Crystal  Case  Theory  Remark  Segregation energy from the same sort of site in bulk Al3Sc (negative if bound) at the most stable site [eV]
interstitial N at the Σ11 (113)[1-10] symmetric tilt grain boundary in L12 Al3Sc  0.9 solute atoms per nm²  PBEsol  not checked against measurements  -0.56